Calculated properties

We ran r²SCAN on SrZn2Sn2 (001) (No. 11) (Sr termination above Sn and, on the other side, Zn termination above 2 Sn) and found that its average surface energy is 0.82 J/m² and its tensile surface stress averaged over both faces and all in-plane directions is -0.6 N/m.